formula  space group  case  functional  result
NiPtS4  No. 10  nanosheet, 2 layers  DFT (LDA)  ionization energy 5.81 eV
Be2CaP2  No. 164  -  mTASK  theoretical energy gap 1.67 eV
Sc3RuAl3Sn2  P-62m  (10-10) surface, 18.0 Å film  DFT-PBEsol  workfunction 3.68 eV
PtRh3Te8  No. 12  -  DFT-r2SCAN  electronic density of states near the Fermi level (within about 0.4 eV) 0.428 states/eV per atom